crystal; space group; method; V/N [Å3/atom]
AlGa3Se6; Cm; PET-MAD-S 1.6 (machine-learned potential); 27.9
YSc2ZrSb2; I4mm; MACE-MPA-0 (machine-learned potential); 24.2
ordered CdSe0.6Te0.4; R3m; bond-order (force field); 30.0
Ni10Au2In3Co; Pmmm; PET-OMat-S (machine-learned potential); 13.4
half-Heusler ZrNiBi; -; vdW-DF3-opt2; 20.2
ordered Ba0.75Sr0.25O2; Immm; r2SCAN+D3(BJ); 15.8
ZrTaCSn; P-3m1; PET-OMAD-S (machine-learned potential); 16.4
Mg6ZrSc7; Amm2; SOGGA11; 25.3
Li2Bi2ZrO4Se2; I4/mmm; MACE-MPA-0 (machine-learned potential); 15.8
Sr2InSn; P21/m; r2SCAN; 35.6
KNaSrCaBr6; R3; PBEsol; 34.0
KNaLi4Ag2I8; Cm; PET-MAD-S 1.6 (machine-learned potential); 37.0